Simulation summary

crystal, case, method, remark, ΔBE(Co 2p3/2) vs. the substrate peak [eV]
Si-terminated bare CoSi₂(111) surface (outermost trilayer Si-Co-Si), "surface Co atom (bonded to 7 Si, and to B of the adsorbate; 0.6 Å below the adsorbate-free surface's top heavy atom) beside intact adsorbed BCl3, coverage 0.91 per nm²", RPBE ΔSCF on r²SCAN+rVV10 geometries, "its lab check passed, but had no case like this; at best metastable, as a reacted form is lower", 0.35
bare Co(0001), "surface Co atom (bonded to 9 Co, and to Mo of the adsorbate; 0.1 Å below the adsorbate-free surface's top heavy atom) beside the adsorbed product of the step MoO2Cl2 → MoOCl2* + O*, coverage 1.19 per nm²", PBEsol ΔSCF on r²SCAN+rVV10 geometries, "its lab check passed, but had no case like this; the product may have lower forms; about the mean of a spin-split line", 0.32